Calculated properties

HfTiAs$_{2}$Br$_{2}$, 2D slab, +4% biaxial strain in its plane by LDA (remark: doubtful) → electron affinity (EA) 4.39 eV
LaScGeI2, freestanding sheet, at the lattice parameters of LaYGeI2 by PBEsol (remark: doubtful) → electron affinity (EA) 4.48 eV
MoS<sub>2</sub>, 2D sheet by r2SCAN → electron affinity (EA) 4.39 eV
GeSSe, 2D sheet by PBE (remark: doubtful) → electron affinity (EA) 5.54 eV
Sb<sub>2</sub>SeTe<sub>2</sub>, 2D sheet, +1.5% biaxial strain in its plane by LDA (remark: doubtful) → electron affinity (EA) 4.99 eV
SnSSe, sheet by PBE (remark: doubtful) → electron affinity (EA) 6.16 eV
W2Se3Te, sheet, +1.6% biaxial strain in its plane by r²SCAN+SOC (remark: doubtful) → electron affinity (EA) 3.74 eV
PdPtSe<sub>2</sub>S<sub>2</sub>, 2D sheet, +2.25% uniaxial strain along a shortest lattice vector, other dimensions held by PBE → electron affinity (EA) 4.39 eV